formula & space group & case & method & remark & result \\
\hline
O4STe3Zr4 & Cm & - & r2SCAN+D3(BJ) & - & volume per atom 19 Å³ per atom \\
Al2Cs2P2S & C2/m & (110) surface, 11.2 Å thick film & r2SCAN+rVV10+SOC & - & E_vac − E_CBM 0.9 eV \\
Ga2MgZn6 & Immm & - & BLYP & - & calculated VBM–CBM gap 0.0 eV \\
ordered MnSi0.25Ge0.75 & R3 & - & HSE06 & doubtful: it includes the strain energy of another functional's geometry & ΔE_mix vs. P213 MnSi and P213 MnGe 54.50 meV atom⁻¹ \\
IrRh6Zn & P4/mmm & substitutional Ru impurity at the Rh site (Ru(Rh)) (next to 4 Ir and 8 Rh), on 1 of 24 sublattice sites & PBEsol & - & density of states within about 0.4 eV of the Fermi energy 1.044 states/eV per atom \\
ordered Y2GaSn1.5Ge0.5 & Cm & - & MACE-MPA-0 (machine-learned potential) & - & vt (polycrystal) 2.299 km/s; Debye temperature from elastic wave velocities 261.0 K \\
Al2GeN4Zn & I-42m & substitutional Si impurity at the Ge site (Si(Ge)), on 1 of 5 sublattice sites & PBEsol & - & calculated max. energy gap near EF 2.972 eV; calculated occupied-unoccupied gap 2.972 eV \\
Cu3Ni4Ti & I4/mmm & (100) surface, 9.1 Å thick film & r2SCAN & - & average nearest-neighbor distance ⟨dNN⟩ 2.439 Å; film thickness (nucleus to nucleus) 7.436 Å; shortest interatomic contact 2.367 Å \\
HfS4Sn & P3m1 & neutral missing S atom (v(S)) (site 4 of 8), 48 atoms per supercell, pure elements as reference & r2SCAN+D3(BJ) & - & ΔEf 2.1 eV \\
Al2Ga2InIrNd & P-4m2 & - & SevenNet-l3i5 (machine-learned potential) & - & volume per atom 20 Å³ per atom \\
InTi3 & Fm-3m & (110) surface, 6.9 Å thick film & PBEsol & doubtful: the cell's symmetry or starting geometry may have kept it from a lower structure & highest spin magnetic moment among all atomic sites 1.215 μB \\
NTeTi3 & Cmcm & substitutional Zr impurity at the Ti site (Zr(Ti)) (site 2 of 2), on 1 of 18 sublattice sites & PBEsol & - & density of states within about 0.4 eV of the Fermi energy 0.698 states/eV per atom \\